Computed values

According to r²SCAN with HSE06 band edges, a Na_Ge center in zincblende GeSi (in the growth that favours it most) (remark: further charges may be stable) has a formation energy at the VBM for charge state 0 of 4.90 eV, a formation energy at the VBM for charge state -1 of 4.93 eV, a formation energy at the VBM for charge state -2 of 5.67 eV and a formation energy at the VBM for charge state -3 of 6.84 eV.